DFT results

| crystal | space group | system | theory | result |
|---|---|---|---|---|
| Hf2BiKO6 | Amm2, No. 38 | under 10 GPa | r2SCAN | average electron effective mass 1.06 m_0 |
| ordered MoS0.25Se1.75 | Pm, No. 6 | - | r2SCAN+D3(BJ) | calculated E_gap 0.93 eV |
| W3NbSe8 | Pmm2, No. 25 | - | GFN1-xTB (tight binding) | bulk modulus K 53 GPa |
| MnP-type NiSi | Pnma, No. 62 | +4.5% shear, axes [100] and [001] | PBE | strain-induced change in total energy 10.16 meV atom⁻¹; stress in shear 5.880 GPa |